DFT results

Formula	Case	Functional	Remark	Length of the longest Al-C bond within the adsorbed species [Å]	C–C bond distance in the adsorbate [Å]
Al(C2H5)3 adsorbed on Al-terminated γ-TiAl(110) precovered with 3.7 N(CH3)2 per nm²	1.37 nm² cell	rev-vdW-DF2	it may split as it lands	1.99	1.54